* interstitial Rh in amorphous GeO<sub>2</sub>, q = +1, average of the lowest-energy sites of the cells: r2SCAN (remark: this method missed its lab check; a learned potential made the glass) NN distance around Rh 2.13 Å
* an extra Rh atom in phosphosilicate glass with one P to eight Si, charge +1, mean over cells' lowest sites: r2SCAN (remark: this method missed its lab check; the glass is a bond-switching model) NN distance around Rh 2.19 Å
* extra Rh atom in H-free amorphous silicon oxycarbide with 9% C, q = +2, average of the lowest-energy sites of the cells: r2SCAN (remark: this method missed its lab check; the glass is a bond-switching model) NN distance around Rh 2.11 Å